harmonic transition-state theory on optB88-vdW//rev-vdW-DF2 predicts that HCOOH* → HCOO* + H* on Ru(10-15) with 0.6 p-cymene molecules per nm² preadsorbed (1.69 nm² cell, cymene: p-cymene) (remark: the same calculation in rev-vdW-DF2 missed its lab check on clean surfaces' barriers; an adsorbed state may be short-lived; the search may have missed a lower arrangement of the layer) has a decadic logarithm of the forward rate coefficient in s⁻¹ at 200 °C of 8.7, a decadic logarithm of the forward rate coefficient in s⁻¹ at 300 °C of 9.5 and a decadic logarithm of the forward rate coefficient in s⁻¹ at 400 °C of 10.1.
rev-vdW-DF2 with HSE06 band edges predicts that a sodium interstitial (Na_i) in bixbyite Dy2O3 (each chemical potential set to the energy per atom of the pure element) (remark: a lower state may be missing; the guest's 4f shell is frozen; not checked against measurements) has a formation energy (EF = Eg/2) of 0.54 eV.
r2SCAN on HSE06 geometries predicts that Co on Ti's site in rutile TiO2 (P42/mnm) (charge 0, spin 1/2, about C1 symmetry, nucleus: Ti with 6 O at 1.88 to 2.01 Å, 3.5 Å from the atom with the most spin) (remark: not checked against measurements; a lower, rearranged state exists) has a CQ(⁴⁷Ti) of -21.6 MHz.
RPBE//rev-vdW-DF2 predicts that the reaction AlH3(N(CH3)3)* → AlH2(N(CH3)3)* + H* on Al-terminated Al3Ta(110) precovered with 3.6 N(CH3)2 per nm² (slab cell with a surface area of 1.4 nm²) (remark: the layer rearranges into a higher form than its reference, and a lower one may exist; only an estimate, as no saddle converged; it binds differently on the clean surface; the clean surface's value is doubtful) has an ETS(covered) − ETS(clean), both relative to the gas phase of 1.51 eV.
r2SCAN with a full core hole gives an O atom (neighbours Ga at 1.85 Å (which has 4 O), Ga at 1.87 Å (4 O), Ga at 1.91 Å (4 O)) in amorphous Ga-Zn oxide (Ga:Zn = 5:1) (defect-free, quenched sample 4, 1 eV broadening, energy scale calibrated to ZnO's measured peak) (remark: such values missed their lab check; a learned potential made the glass) an oxygen K-edge photoabsorption onset (defined by σ reaching 0.25 Mb) of 533.19 eV, a centre of gravity of the oxygen K-edge X-ray absorption spectrum over 528–548 eV of 538.96 eV, a location of the 1st of 3 maxima in the O K-edge absorption cross-section of 534.7 eV, an O K-edge XAS peak position (peak 2 of 3) of 538.4 eV and an energy of the 3rd of 3 absorption maxima at the oxygen K edge of 547.4 eV.
CCSD(T)//ωB97X-D3(BJ) predicts that the gas-phase dissociative electron attachment e⁻ + MoO2Cl(NMe2) → MoO2Cl + NMe2⁻ (remark: not checked against measurements; some of this molecule's thresholds have a large triples correction) has a thermochemical threshold Eth(0 K) of 3.25 eV.
HSE06 hybrid DFT gives the sulfur–carbon complex (SN–CN) in AlN (charge +1, spin 1/2, about Cs symmetry, nucleus: Al with 3 N at 1.85 to 1.86 Å and 1 S at 2.21 Å, 3.15 Å from the atom with the most spin) an e²qQ/h of ²⁷Al of 12.5 MHz, a η of 0.38, a Voronoi spin population of the atom of 0.001 electrons and a s-projected spin magnetization within the atom's PAW sphere of 0.001 electrons.
r2SCAN ΔSCF on r2SCAN+rVV10 geometries gives an O atom (in C4FeO4; bonded to C; 2.7 Å above the adsorbate-free surface's top heavy atom; one of 2 alike) of the adsorbed product of the step Fe(CO)5 → Fe(CO)4* + CO on hydroxylated alpha-phase Al2O3 (0001) with 15.3 × 10¹⁴ bridging OH groups per cm² (coverage = 0.73/nm2) (remark: not checked against measurements; the product may have lower forms; less sure, as electrons probably drifted into a level that the hole pulls down) a ΔBE O 1s vs. gaseous Fe(CO)5 reference averaged over 5 O atoms bonded to C of -2.13 eV and an oxygen 1s shift, final-state (screening) part, relative to O bonded to C in gaseous Fe(CO)5, averaged over 5 such atoms of -0.93 eV.
LAK on r2SCAN geometries gives an H atom (neighbours Zn at 1.67 Å (which has 4 O), In at 1.86 Å (5 O); nearest O at 2.49 and 2.67 Å) at interstitial H (charge -1; as H on metal; nearest metals Zn at 1.7 Å, In at 1.9 Å, In at 2.7 Å, In at 3.1 Å and In at 3.2 Å) in amorphous In-Zn oxide (In:Zn = 2:1) (remark: such values missed their lab check, which had only other elements; a learned potential made the glass; usually not the lowest form at this charge) an electric quadrupole coupling constant C_Q of the ²H nucleus of 0.067 MHz and a quadrupole asymmetry parameter η of 0.29.
PBEsol ΔSCF on r2SCAN+rVV10 geometries gives a C atom (bonded to N and 3 C; C-N 1.51 Å, C-C 1.52 to 1.53 Å) of intact adsorbed SiH2(NHtBu)2 on beta-Si3N4 (0001) (clean surface) (coverage = 0.67/nm2) (remark: not checked against measurements; the surface is metastable, as it has a lower form; partly dissociated, with a bond stretched by over 18%; at best metastable, as a reacted form is lower) a core-level C 1s binding-energy shift (relative to C bonded to N and 3 C in gaseous SiH2(NHtBu)2) of 0.18 eV.
rev-vdW-DF2 predicts that the reaction CCHCH2O* + O* → CCHCHO* + OH* on the Pt(111) surface (remark: this method missed its lab check) has a transition-state energy relative to the separately adsorbed reactants of 1.15 eV.
r2SCAN+rVV10 gives the reaction PH2C(CH3)3(g) → PHC(CH3)3* + H* (dissociative adsorption) at the two atoms of one dimer (bare Ge and bare Ge) on clean Ge(001)-2×1 (2.56 nm² cell) a d(P–Ge) at the TS (bond formed) of 2.34 angstrom, a d(H–Ge) at the TS (bond formed) of 1.91 angstrom, a transition-state interatomic distance of the P–H bond broken in the reaction of 1.66 angstrom and a lower bound on the TS imaginary frequency of 779 cm⁻¹.
r2SCAN+rVV10 on rescaled PBEsol geometries predicts that the open step edge parallel to [11-2] between (111) terraces of CoSi2 (fluorite structure, unreconstructed, terraces terminated by a complete Si-Co-Si trilayer, single-layer step, from vicinal (597) with terrace width 13.2 Å, third most stable edge termination in PBEsol at mid-range chemical potentials, lowest-coordinated atom 4-fold Co, Si deficit of 1 per period relative to bulk plus terraces) (remark: such dipoles came out smaller than the few measured ones) has a step dipole moment per repeat unit (positive when it reduces the work function) of 0.861 D.
DFT (PBEsol) gives La/Ta-codoped ZrO2 in the antipolar Pbca phase, 6.25 cation% La and 6.25 cation% Ta (epitaxially strained to the (001) plane of the polar phase at -2% biaxial strain, in its own lowest-energy orientation, single Zr28La2Ta2O64 SQS) (remark: not checked against measurements) a relative energy (polar Pca2_1 film = 0) of -38.1 meV per formula unit.
PBEsol (partly with r2SCAN force constants) + T-matrix and Boltzmann transport gives a sulfur substitutional (SSi) in Si (BTE-RTA at 300 K, neutral defect density of 1e20 cm^-3) (remark: the same calculation in r2SCAN missed its lab check; rough, as its electronic state depends on the k-points; the force constants are rough; sensitive to a small gap between the defect's levels) an upper cutoff frequency for 50% of the cumulative phonon thermal conductivity of 1.4 THz and a phonon mean free path at 50% cumulative thermal conductivity of 1200 nm.
RPBE//r2SCAN+rVV10 gives the reaction 1/2 I2(g) → I(surface) on I-covered ZrN(100) at a coverage of 1.2 I atoms/nm², starting from the clean surface (0.84 nm² slab cell) (remark: not checked against measurements) a ΔEr averaged over coverage from 0 to this value of -2.15 eV.